According to r2SCAN+rVV10, the reaction Se-Se + H2S → Se-SH + H-Se of one molecule with one Se-Se bond in amorphous GeSe2 network (at one 2.34 Å bond picked for a low transition state and for a low product, with the attacked Se bonded to 1 Se and 1 Ge, and the leaving Se to 1 Se and 1 Ge at an angle of 101° to the bond, at the transition state) (remark: a learned potential made the glass; other bonds change too; a higher saddle may lie on the way) has a partial charge of the attacked selenium from Bader analysis of -0.05 e, a QTAIM charge of the leaving Se atom of -0.60 e, a QTAIM charge of the molecule's S atom of -0.07 e and a Bader charge q(H) of the transferred atom of 0.02 e.